Computed values

a slab model of the tetragonal Hf<sub>0.5</sub>Zr<sub>0.5</sub>O<sub>2</sub> (112) surface (P42/nmc, free-standing, 8 cation layers) (5 H<sub>2</sub>O adsorbed on each side of the slab per 37 Å² cell, Hf and Zr on alternating planes, indexed to a 3.6 × 3.6 × 5.2 Å bulk cell) was studied in r2SCAN+rVV10 (remark: not checked against measurements; it may have no barrier to the lower form; some molecules are loosely bound and turn easily; sensitive to the arrangement of H; only metastable), where its average bond length in cation layer 1 from the surface with the higher vacuum level equals 2.123 Å, its average bond length in cation layer 2 from the surface with the higher vacuum level equals 2.117 Å, its average bond length in cation layer 3 from the surface with the higher vacuum level equals 2.128 Å, its average bond length in cation layer 4 from the surface with the higher vacuum level equals 2.133 Å, its average bond length in cation layer 5 from the surface with the higher vacuum level equals 2.143 Å and its average bond length in cation layer 6 from the surface with the higher vacuum level equals 2.122 Å.